YNiGe [P6<sub>3</sub>/mmc, No. 194], on the lattice of YNiSi
functional: DFT (PBEsol)
average nearest-neighbor distance: 2.516 angstrom
⟨d⟩ from the Ge site to its 3 NNs: 2.269 angstrom

InAl<sub>3</sub>P<sub>2</sub>As<sub>2</sub> [Amm2, No. 38], +3.6% uniaxial strain along [100], other dimensions held
functional: r2SCAN meta-GGA
average nearest-neighbor distance: 2.449 angstrom
shortest P–neighbor distance in the first coordination shell: 2.411 angstrom
longest center-to-vertex distance in the P coordination polyhedron: 2.556 angstrom

Ga<sub>2</sub>CO [I-42d, No. 122], on the lattice of Al2CO
functional: HSE06 hybrid DFT
average nearest-neighbor distance: 1.916 angstrom
⟨d⟩ from the Ga site to its 4 NNs: 1.935 angstrom

aluminum orthoarsenate (AlAsO<sub>4</sub>) [Cmcm, No. 63], on the lattice of AlPO4
functional: r2SCAN meta-GGA
average nearest-neighbor distance: 1.690 angstrom
⟨d⟩ from the As site to its 4 NNs: 1.672 angstrom

niobium monoarsenide (NbAs) [I4<sub>1</sub>md, No. 109], +1.8% shear strain between [100] and [001]
functional: r2SCAN meta-GGA
average nearest-neighbor distance: 2.618 angstrom
shortest As–neighbor distance in the first coordination shell: 2.611 angstrom
longest center-to-vertex distance in the As coordination polyhedron: 2.639 angstrom

InGeTe [R-3m, No. 166], on the lattice of InSnTe
functional: r2SCAN+rVV10
average nearest-neighbor distance: 2.726 angstrom
⟨d⟩ from the Ge site to its 4 NNs: 2.660 angstrom

SnGeSi [C2/m, No. 12], -2.4% biaxial strain in the (100) plane, other dimensions held
functional: r2SCAN meta-GGA
average nearest-neighbor distance: 2.441 angstrom
shortest Sn–neighbor distance in the first coordination shell: 2.572 angstrom
longest center-to-vertex distance in the Sn coordination polyhedron: 2.784 angstrom

ZrNi<sub>2</sub>Si<sub>2</sub> [I4/mmm, No. 139], +2.4% biaxial strain in the (001) plane, other dimensions held
functional: r2SCAN meta-GGA
average nearest-neighbor distance: 2.416 angstrom
shortest Zr–neighbor distance in the first coordination shell: 2.962 angstrom
longest center-to-vertex distance in the Zr coordination polyhedron: 3.082 angstrom

zinc-blende SiGe, +1.5% shear strain between [001] and [110]
functional: r2SCAN meta-GGA
average nearest-neighbor distance: 2.392 angstrom
shortest Si–neighbor distance in the first coordination shell: 2.392 angstrom
longest center-to-vertex distance in the Si coordination polyhedron: 2.409 angstrom

Ca<sub>2</sub>GeS<sub>3</sub> [P-3m1, No. 164], on the lattice of Ca2SnS3
functional: DFT (PBEsol)
average nearest-neighbor distance: 2.838 angstrom
⟨d⟩ from the Ge site to its 6 NNs: 2.805 angstrom

W<sub>3</sub>Mo<sub>5</sub> [P4mm, No. 99], on the lattice of Ta3Mo5
functional: r2SCAN meta-GGA
average nearest-neighbor distance: 2.772 angstrom
mean first-shell distance at the W site: 2.918 angstrom

CaSnSSe [Pmm2, No. 25], on the lattice of SrSnSSe
functional: DFT (PBEsol)
average nearest-neighbor distance: 2.868 angstrom
⟨d⟩ from the Ca site to its 6 NNs: 3.014 angstrom